Computed values

1. D019 Ti3In in P63/mmc, Mg substituting for In, 1 in 6: DFT (PBEsol) substitution energy E_sub 1.37 eV
2. SiGe in P1, Mg substituting for Si (site 3 of 4), 1 in 16: vdW-DF-C09 (remark: doubtful: it includes the strain energy of another functional's geometry) substitution energy E_sub 1.45 eV